Task: estimate the r²SCAN+rVV10 result for orthorhombic ordered Mo0.25W0.75Te2 (Imm2, no. 44) ((010) plane strained biaxially by +1%).
Answer: average electron effective mass 0.60 m_0

Q: What does r²SCAN+D4 give for C20H10N2 (P-1) (at 1.5 GPa) (remark: doubtful: the cell isn't fully relaxed)?
A: The average electron effective mass is 2.38 m_0.

Q: What does HSE06+D3 give for monoclinic ZrTeSe4 (C2/m, no. 12) ((100) plane strained biaxially by +3%)?
A: The average electron effective mass is 0.15 m_0.

Q: What does r²SCAN+D3(BJ) give for rhombohedral PAt3 (R-3, no. 148) (+1.5% equibiaxial strain in (0001), other strain components zero)?
A: The average electron effective mass is 0.55 m_0.

Q: What does r2SCAN meta-GGA give for Mg2Zn3SSe4 (R3m)?
A: The average electron effective mass is 0.18 m_0.

Task: estimate the SCC-DFTB+LJ (tight binding) result for chrysene (C18H12) (under 1.5 GPa pressure) (remark: doubtful).
Answer: average electron effective mass 5.32 m_0

Q: What does HSE06 hybrid DFT give for CsRb3Gd4O8 (R-3m)?
A: The average electron effective mass is 0.54 m_0.

Task: estimate the GAM result for PbSn4Te5 (C2/m) (remark: doubtful: the gap is so narrow that the bands may be inverted).
Answer: average electron effective mass 0.12 m_0

Q: What does SOGGA give for hexagonal Ga2AlB3N6 (P-62m, no. 189) (remark: doubtful: the result may owe much to the strain of another method's geometry)?
A: The average electron effective mass is 0.85 m_0.

Q: What does TASK give for orthorhombic SiTe (Cmc2_1, no. 36) (+0.75% [001] uniaxial strain) (remark: doubtful)?
A: The average electron effective mass is 0.54 m_0.

Q: What does MS1 give for monoclinic C2H6O6 (P2_1/c, no. 14)?
A: The average electron effective mass is 3.74 m_0.

Task: estimate the DFT (PBEsol) result for ZrSnSi2O8 (I-4) (-3% biaxial strain in the (001) plane).
Answer: average electron effective mass 0.47 m_0

Task: estimate the MGGAC result for orthorhombic PbO ((100) plane strained biaxially by +1.2%).
Answer: average electron effective mass 0.34 m_0

Task: estimate the DFT (PBEsol) result for tetragonal Ba2ZnF6 (I4/mmm, no. 139) ((110) plane strained biaxially by -3%).
Answer: average electron effective mass 0.56 m_0

Task: estimate the DFT (PBEsol) result for orthorhombic BiNbO4 (Cmc2_1, no. 36) (remark: doubtful).
Answer: average electron effective mass 0.77 m_0

Task: estimate the HSE06+D3 result for C18H12N4 (P-1) (at 1.5 GPa).
Answer: average electron effective mass 1.05 m_0